| Crystal | Space group | Method | Formation energy from the elements [eV atom⁻¹] |
|---|---|---|---|
| Nb3Os intermetallic | P4/mmm, tetragonal | r2SCAN meta-GGA | -0.28 |
| RbSbF4 | P21/m, monoclinic | r2SCAN meta-GGA | -2.74 |